Calculations on Hf2TiCN2 (space group Imm2) with WC (remark: doubtful: it includes the strain energy of another functional's geometry) yield a formation energy of -1.59 eV per atom.
With DFT-HSE06, we obtain for CoGe2Si2Ti (space group R3m, No. 160) a formation energy of -0.22 eV per atom.